DFT results

Q: What does DFT-r2SCAN give for the (001) surface of alpha-MgH2 (P42/mnm) (9.0 Å film)?
A: The distance between the film's outermost nuclei is 7.700 Å and the shortest distance between two atoms is 1.825 Å.

Q: What does optB88-vdW give for a two-dimensional crystal of aluminium monoselenide (C2/m, No. 12) (2 layers)?
A: The electron affinity is 3.48 eV.

Task: estimate the DFT-PBE result for Cl incorporated on the N sublattice (site 3 of 4) in ordered W0.5Mo0.5N (P3m1, No. 156) (1 in 16).
Answer: density of states within about 0.4 eV of the Fermi level 0.436 states/eV per atom

Task: estimate the rVV10 result for a sheet of Fe2SSe (P21/m) (2 layers) (remark: doubtful).
Answer: mean distance to the nearest neighbour 2.208 Å, height between the outermost atoms 8.207 Å and mean spacing of the layers 5.344 Å

Q: What does DFT (LDA) give for Nb substituting for Hf in HfMoCO (P3m1) (25% Nb)?
A: The lattice constant a is 2.933 Å, the lattice constant c is 5.815 Å, the mean distance from the doped site to its 6 nearest neighbours is 2.267 Å and the change in volume per atom is -1.017 %.

Q: What does DFT-PBE give for B3 beryllium monosulfide?
A: The highest zone-centre vibration of the computed cell is 649.4 cm⁻¹.

Q: What does HSE06@PBE give for YBiSSe2 (R3m, No. 160)?
A: The calculated band gap is 1.68 eV.

Q: What does DFT-r2SCAN give for ordered Sn0.5Si0.5O2 (P-42_1m, No. 113)?
A: The calculated smallest direct gap is 2.861 eV.